Calculated properties

Within DFT-PBEsol, wurtzite GaN doped with 20.8% B on the cation sites (stress-free, one quasi-random Ga38B10N48 cell, single domain) (remark: not checked against measurements) is found to have an elastic constant C11 of 400 GPa, an elastic constant C12 of 138 GPa, an elastic constant C13 of 94 GPa, an elastic constant C33 of 382 GPa and an elastic constant C44 of 103 GPa. Within DFT (LDA), wurtzite ZnO with Na on 4.17% of the cation sites and Ga on 4.17% of the cation sites (stress-free, one quasi-random Zn44Na2Ga2O48 cell, single domain) (remark: not checked against measurements) is found to have an elastic constant C11 of 213 GPa, an elastic constant C12 of 133 GPa, an elastic constant C13 of 118 GPa, an elastic constant C33 of 225 GPa and an elastic constant C44 of 37 GPa. Within DFT (r2SCAN), polar orthorhombic (Pca21) Hf0.5Zr0.5O2 with Sr on 3.12% of the cation sites and compensating vacancies on 1.56% of the O sites ((001) film at -3% biaxial strain, one quasi-random Zr16Hf15SrO63 cell, single domain, axis 1 the long one and 3 along the polarization as counted from fluorite) (remark: not checked against measurements) is found to have an elastic constant C11 of 451 GPa, an elastic constant C22 of 375 GPa, an elastic constant C33 of 414 GPa, an elastic constant C23 of 151 GPa, an elastic constant C13 of 144 GPa and an elastic constant C12 of 205 GPa. Within DFT (LDA), polar orthorhombic (Pca21) ZrO2 with Sr on 3.12% of the cation sites and Mo on 3.12% of the cation sites (stress-free, one quasi-random Zr30SrMoO64 cell, single domain, axis 1 the long one and 3 along the polarization as counted from fluorite) (remark: not checked against measurements) is found to have an elastic constant C11 of 368 GPa, an elastic constant C22 of 375 GPa, an elastic constant C33 of 349 GPa, an elastic constant C23 of 129 GPa, an elastic constant C13 of 117 GPa and an elastic constant C12 of 152 GPa. oxygen-doped wurtzite AlN (12.5% of the anion sites) with 4.17% compensating cation vacancies (stress-free, Al46N42O6 cell, single domain) was studied in DFT (LDA) (remark: not checked against measurements), where its elastic constant C11 equals 356 GPa, its elastic constant C12 equals 130 GPa, its elastic constant C13 equals 106 GPa, its elastic constant C33 equals 334 GPa and its elastic constant C44 equals 106 GPa. wurtzite AlN co-doped with Li (12.5% of cation sites) and P (12.5% of cation sites) (stress-free, one quasi-random Al36Li6P6N48 cell, single domain) was studied in DFT (r2SCAN) (remark: not checked against measurements), where its elastic constant C11 equals 325 GPa, its elastic constant C12 equals 110 GPa, its elastic constant C13 equals 97 GPa, its elastic constant C33 equals 270 GPa and its elastic constant C44 equals 101 GPa. Within r2SCAN+rVV10, wurtzite AlN with Ca on 8.33% of the cation sites and Hf on 8.33% of the cation sites ((0001) film at +2% biaxial strain, one quasi-random Al40Ca4Hf4N48 cell, single domain) (remark: not checked against measurements) is found to have an elastic constant C11 of 306 GPa, an elastic constant C12 of 119 GPa, an elastic constant C13 of 113 GPa, an elastic constant C33 of 243 GPa and an elastic constant C44 of 111 GPa. O-deficient orthorhombic Pca2_1 Hf0.5Zr0.5O2 with uncompensated vacancies on 1.56% of the O sites ((111) film at 0% biaxial strain, one quasi-random Hf16Zr16O63 cell, single domain, axis 1 the long one and 3 along the polarization as counted from fluorite) was studied in r2SCAN+rVV10 (remark: not checked against measurements), where its elastic constant C11 equals 391 GPa, its elastic constant C22 equals 396 GPa, its elastic constant C33 equals 373 GPa, its elastic constant C23 equals 126 GPa, its elastic constant C13 equals 114 GPa and its elastic constant C12 equals 153 GPa.